With HSE06 hybrid DFT, we obtain for a Lu–F defect pair (Lu_{Hf}–F_{O}) in monoclinic hafnium oxide in P21/c, no. 14 (charge +1, spin 1/2, on the O site with 3 Hf at a mean 2.08 Å, about C1 symmetry, nucleus: O with 3 Hf at 2.06 to 2.17 Å, 2.52 Å from the atom with the most spin) a p-orbital spin population in the atom's PAW sphere of 0.146 electrons.